DFT results

CaLaIrZn in No. 38; PBEsol; lowest q = 0 optical phonon frequency ν_opt (minus sign if imaginary): 78.19 cm⁻¹